DFT results

Formula & Space group & Theory & Cell volume per atom [A^3/atom] \\
\hline
rhombohedral ordered Zr0.75Ti0.25Se2 & R-3m, rhombohedral & r²SCAN+D3(BJ) & 25.3 \\